At the DFT-PBE level, EuCsCl3 in Pm-3m shows a formation enthalpy of -2.29 eV atom⁻¹. At the DFT-r2SCAN level, NaBaI3 in Cmcm shows a formation enthalpy of -1.85 eV atom⁻¹. At the DFT-PBEsol level, MnPt(CN)3 in C2/m shows a formation enthalpy of 0.27 eV atom⁻¹. According to DFT-PBE, YCr(BO3)2 in R-3 has a formation enthalpy of -2.63 eV atom⁻¹.